First-principles data

At the r²SCAN+rVV10 shifted to the HSE06 gap level, Fr2CaBr2Cl2 [I4/mmm] shows an onset of direct absorption at 1 per μm of 5.76 eV, a calculated onset above band gap of 0.09 eV, an onset of direct absorption at 10 per μm of 6.58 eV, a direct absorption at 589 nm of 0.00 per μm and an efficiency of an ideal solar cell 0.5 μm thick by direct absorption of 0.0 %.